DFT results

Calculations on the gas-phase dissociative electron attachment e⁻ + SnMe(OH) → Sn(OH) + CH3⁻ with PBE0-D3(BJ)//ωB97X-D3(BJ) (remark: not checked against measurements) yield a thermochemical threshold energy at 0 K of 2.48 eV.
Calculations on Ti self-diffusion along the (11-21)[1-100] symmetric tilt grain boundary in hcp Ti with r2SCAN meta-GGA (remark: this method missed its lab check; not relaxed in its magnetic state; may depend on the cell's width) yield an activation energy in the easiest direction minus the bulk's of -0.95 eV.
With r2SCAN meta-GGA, we obtain for molybdenum at the coincidence-lattice interface of ruthenium (0001) with the nitrogen-terminated (111) face of TiN (solute occupying an Ru site 0.8 Å from the interface plane, one per 1.01 nm², surface cells matched 16:13, rotated by 13.9°, TiN strained 0.3% and 0.3%) (remark: not checked against measurements; an idealized interface, with no sites tried inside the TiN) a segregation energy from a substitutional site in bulk Ru (negative if bound) of -1.00 eV.
With rev-vdW-DF2, we obtain for the CH$_{3}$Cl–NiSi(010) adsorption system (nickel/silicon surface termination, Miller indices in the b < a < c setting) (remark: this method missed its lab check on binding energies) a harmonic free energy of adsorption at 10 Pa (200 °C) of 0.69 eV, a harmonic free energy of adsorption at 10 Pa (300 °C) of 0.90 eV and a harmonic free energy of adsorption at 10 Pa (400 °C) of 1.11 eV.
With harmonic transition-state theory on rev-vdW-DF2, we obtain for Al–Cp bond cleavage in adsorbed Al(CH$_{3}$CH(CH$_{2}$)CH$_{3}$)(Cp) that leaves both Al(CH$_{3}$CH(CH$_{2}$)CH$_{3}$) and Cp bound to Al/Ir-terminated IrAl(110) (remark: this method missed its lab check on barriers; the saddle is mainly another motion than the bond's breaking) a log10 of the forward rate constant in s⁻¹ (200 °C) of 5.5, a log10 of the forward rate constant in s⁻¹ (300 °C) of 7.0, a log10 of the forward rate constant in s⁻¹ (400 °C) of 8.0 and a log10 of the backward rate constant in s⁻¹ (300 °C, per site at unit coverages) of 6.8.
Calculations on a Zn atom (bonded to 4 O; to 5 O without the defect; 2.58 Å from the defect) at an O vacancy holding one H (charge -1; as H on metal; the missing O was bonded to 1 In, 2 Ga and 1 Zn; nearest metals Ga at 1.6 Å, In at 1.8 Å, Ga at 2.1 Å, Zn at 2.6 Å and Zn at 3.6 Å) in amorphous oxide with a metal composition of In:Ga:Zn = 1:2:1 with HSE06 on r2SCAN geometries (remark: such values missed their lab check; a learned potential made the glass; metals trap two of the electrons, and in HSE06 such forms are almost never as stable as charge +1) yield a quadrupole coupling C_Q of ⁶⁷Zn of 24.9 MHz.
With rev-vdW-DF2, we obtain for the reaction RuCl4* + AlH3* → AlH3Cl* + RuCl3* on Ru(0001) (remark: this method missed its lab check; the saddle is only one stage's, and another may be higher; DFT didn't follow the whole path) an activation barrier from the separately adsorbed reactants of 0.40 eV.
Calculations on the gas-phase dissociation P(vinyl) → P + C2H3 with PBE0-D3(BJ)//ωB97X-D3(BJ) (remark: not checked against measurements) yield a bond dissociation energy at 0 K of 3.64 eV.
With ωB97M-V/SMD//B3LYP-D4, we obtain for the aqueous cleavage of the Si-O bond of Si(OH)3-OAl(OH)3⁻ (a cluster model of a silicate of Al) by HF with H3O⁺ (extra explicit H2O: 3, etchant: 1 mol/L, preassociated, mechanism: associative) (remark: this method missed its lab check; includes the metal's uptake of water; the metal may hold too few waters; forms with a further bridge, which can be much lower, were left out) an electronic energy of the third intermediate relative to the separated reactants (adduct) of -83.0 kJ/mol, an electronic energy of the fourth transition state relative to the separated reactants (H transfer) of -81.7 kJ/mol, an electronic energy of the fourth intermediate relative to the separated reactants (adduct) of -112.9 kJ/mol, an electronic energy of the fifth transition state relative to the separated reactants (Si-O breaks) of -97.6 kJ/mol and an electronic energy of the product complex relative to the separated reactants of -101.0 kJ/mol.
With LAK on r2SCAN geometries, we obtain for an O atom (bonded to 3 In; 3.29 Å from the defect) at interstitial H (charge -1; as a hydroxyl; nearest metals Zn at 2.3 Å, In at 2.5 Å, In at 2.6 Å, In at 2.6 Å and In at 2.8 Å) in amorphous In-Ga-Zn oxide (In:Ga:Zn = 4:1:1) (remark: such values missed their lab check; a learned potential made the glass; it may ionize in a larger cell; metals trap two of the electrons, and in HSE06 such forms are almost never as stable as charge +1) a quadrupole coupling C_Q of ¹⁷O of 4.08 MHz.
Calculations on the etch step (*O)2SiF2 + HF(g) + H2O(g) → (*O)SiF3 + *OH + H2O(g) (HF breaking the Si-O back bond, with H2O as the proton's relay; once the site has reacted with 1 HF) on hydroxylated α-cristobalite SiO$_{2}$(101) with 4.9 single silanols per nm² (1.63 nm² supercell) with ωB97M-V//r2SCAN+rVV10 (remark: not checked against measurements) yield a co-adsorption energy of both molecules before reaction (negative if bound) of -1.14 eV, a reaction energy (from the separated reactants to the separated products) of -0.33 eV, a reaction energy (from the separated reactants to the separated products, at the best site found) of -0.43 eV, a reaction energy (from the separated reactants to the adsorbed products, before desorption) of -0.93 eV and a desorption energy of the gaseous product of 0.60 eV.
With r2SCAN+rVV10, we obtain for an orthorhombic (Pca2_1) Hf$_{0.5}$Zr$_{0.5}$O$_{2}$(001) ferroelectric capacitor with W(110) electrodes at zero bias (8 cation planes thick, ordered alloy, bcc W strained to fit the film, single domain, polarization counted from cubic fluorite, with Si in place of all the outermost cations at its top interface, polarized away from the top interface, planes counted from the interface that the polarization points away from) (remark: not checked against measurements; an interface reacted) a density of states at the Fermi level in cation plane 1 of 0.020 per eV per cation, a density of states at the Fermi level in cation plane 2 of 0.0033 per eV per cation, a density of states at the Fermi level in cation plane 3 of 0.00030 per eV per cation, a density of states at the Fermi level in cation plane 4 of 1.7e-05 per eV per cation, a density of states at the Fermi level in cation plane 5 of 4.7e-05 per eV per cation and a density of states at the Fermi level in cation plane 6 of 0.00059 per eV per cation.